Simulation summary

Within HSE06 ΔSCF on r2SCAN+rVV10 geometries, a Hf atom (bonded to 4 N, and to O of the surface) of intact adsorbed Hf(NMe2)4 on non-crystalline HfO2 carrying 6.7 OH per nm² of surface (areal coverage of 0.84 per square nanometer) (remark: its lab check passed, but had no case like this; one small patch, and a learned potential made the glass; its calibration, in a metal, may not carry over; at best metastable, as a reacted form is lower; a bond of the surface opens; less sure for a transition metal in a compound) is found to have a core-level Hf 4f7/2 binding energy (from the vacuum level of the adsorbate-free surface, calibrated to one measured line) of 20.11 eV. Within PBEsol ΔSCF on r2SCAN+rVV10 geometries, a Hf atom (in C12H30HfN3; bonded to 3 N, and to 2 O of the surface) of the adsorbed product of the step O-H* + Hf(NEt2)4 → O-Hf(NEt2)3* + HNEt2 on silanol-terminated SiO2 (α-cristobalite, (101) face) with 4.9 single ≡Si–OH sites per nm² (areal coverage of 0.61 per square nanometer) (remark: its lab check passed, but had no case like this; its calibration, in a metal, may not carry over; the product may have lower forms; less sure for a transition metal in a compound) is found to have a core-level Hf 4f7/2 binding energy (from the vacuum level of the adsorbate-free surface, calibrated to one measured line) of 20.56 eV. A Hf atom (in Cl3Hf; bonded to 3 Cl, and to 2 O of the surface) of the adsorbed product of the step HfCl4 → HfCl3* + Cl* on bare m-ZrO2(-111) surface (areal coverage of 0.75 per square nanometer) was studied in HSE06 ΔSCF on r2SCAN+rVV10 geometries (remark: its lab check passed, but had no case like this; its calibration, in a metal, may not carry over; the product may have lower forms; less sure for a transition metal in a compound), where its core-level Hf 4f7/2 binding energy (from the vacuum level of the adsorbate-free surface, calibrated to one measured line) equals 22.15 eV. Within PBEsol ΔSCF on r2SCAN+rVV10 geometries, a Hf atom (bonded to 4 F) of gaseous hafnium tetrafluoride (HfF4) (isolated gas-phase molecule) (remark: its lab check passed, but lacked some of these elements; its calibration, in a metal, may not carry over; less sure for a transition metal in a compound) is found to have a core-level Hf 4f7/2 binding energy (from the vacuum level, calibrated to one measured line) of 24.86 eV. A Hf atom (bonded to 4 Br, and to 3 O of the surface) of intact adsorbed HfBr4 on hydroxylated α-Al2O3(0001) (15.3 bridging OH/nm²) (areal coverage of 0.73 per square nanometer) was studied in HSE06 ΔSCF on r2SCAN+rVV10 geometries (remark: its lab check passed, but had no case like this; its calibration, in a metal, may not carry over; less sure for a transition metal in a compound), where its core-level Hf 4f7/2 binding energy (from the vacuum level of the adsorbate-free surface, calibrated to one measured line) equals 21.31 eV. Within PBEsol ΔSCF on r2SCAN+rVV10 geometries, a Hf atom (in C8H25HfN4; bonded to 4 N, and to O of the surface) of reacted Hf(NMe2)4 (turned into C8H25HfN4 (with H from the slab, on O)) on (0001)-oriented β-Si3N4 with surface concentrations of 6.0 × 10¹⁴ OH/cm² and 6.0 × 10¹⁴ NH/cm² (areal coverage of 0.67 per square nanometer) (remark: its lab check passed, but had no case like this; the surface is metastable, as it has a lower form; its calibration, in a metal, may not carry over; other products may be lower; less sure for a transition metal in a compound) is found to have a core-level Hf 4f7/2 binding energy (from the vacuum level of the adsorbate-free surface, calibrated to one measured line) of 20.33 eV. Within PBEsol ΔSCF on r2SCAN+rVV10 geometries, a Hf atom (in H4HfN2; bonded to 2 N, and to 3 N of the surface) of the adsorbed product of the step N-H* + N-Hf(NH2)3* → (N)2Hf(NH2)2* + NH3 (earlier: HfCl4 binds at N-H and loses Cl as HCl, then NH3 replaces the grafted group's Cl with NH2, releasing HCl (three times)) on AlN(10-10) with one NH2 adsorbed at each top-layer Al site and one H at each top-layer N site (areal coverage of 1.08 per square nanometer) (remark: its lab check passed, but had no case like this; its calibration, in a metal, may not carry over; the product may have lower forms; less sure for a transition metal in a compound) is found to have a core-level Hf 4f7/2 binding energy (from the vacuum level of the adsorbate-free surface, calibrated to one measured line) of 19.78 eV. A Hf atom (bonded to 4 Cl, and to Ge of the surface) of intact adsorbed HfCl4 on pristine p(2×2)-reconstructed Ge(100) with buckled dimers (areal coverage of 0.78 per square nanometer) was studied in HSE06 ΔSCF on r2SCAN+rVV10 geometries (remark: its lab check passed, but had no case like this; its calibration, in a metal, may not carry over; less sure, as electrons probably drifted into a level that the hole pulls down; less sure for a transition metal in a compound), where its core-level Hf 4f7/2 binding energy (from the vacuum level of the adsorbate-free surface, calibrated to one measured line) equals 21.40 eV. A Hf atom (bonded to 4 I, and to 4 Mo of the surface) of intact adsorbed HfI4 on clean (110) surface of molybdenum (areal coverage of 0.89 per square nanometer) was studied in r2SCAN ΔSCF on r2SCAN+rVV10 geometries (remark: its lab check passed, but had no case like this; partly dissociated, with a bond stretched by over 18%; its calibration, in a metal, may not carry over; less sure for a transition metal in a compound), where its core-level Hf 4f7/2 binding energy (from the Fermi level, calibrated to one measured line) equals 15.10 eV.